Calculated properties

C12H14Cl2P2O8 in P-1 was studied in rVV10 (remark: doubtful), where its effective mass of electrons equals 2.78 m₀.

RhLiCs2F6 in Fm-3m was studied in DFT-LDA, where its effective mass of electrons equals 2.50 m₀.